Computed values

Crystal  Space group  Method  Result
monoclinic NaMg2AlSe3S  Cm  MACE-MPA-0 (machine-learned potential)  volume per atom 26.1 Å^3/atom
monoclinic ordered Cd0.6Zn0.4Te0.2Se0.8  Cm  DFT (PBEsol)  bulk modulus B0 53 GPa